Crystal, Space group, Case, Functional, Remark, Result
ZrNiCuAl, P-6m2, -, LDA, -, calculated band gap 0.00 eV
V4Cr3Ru, Pmmm, -, GGA-PBEsol, -, B0 252 GPa
K5CuSb2, R-3m, -, HISS, -, calculated direct band gap 1.932 eV
ordered Ta0.8Nb0.2Ir, P4/mmm, -, r²SCAN, -, density of states N(E) averaged over approximately EF ± 0.4 eV 0.732 states/eV per atom
PtPd (11-20), P-6m2, 4.1 Å film, HSE12, doubtful, density of states N(E) averaged over approximately EF ± 0.2 eV 0.853 states/eV per atom
FrSeO2F, P21/m, -, GGA-PBEsol, doubtful, effective mass of electrons 1.33 m_0
InGa2NAs2, P1, -, GGA-PBEsol, -, density of states N(E) averaged over approximately EF ± 0.4 eV 0.092 states/eV per atom
InGa2As2Sb, I-4m2, -, HSE, -, calculated widest band gap in the vicinity of the Fermi level 0.413 eV; calculated E_gap (HOMO-LUMO) 0.413 eV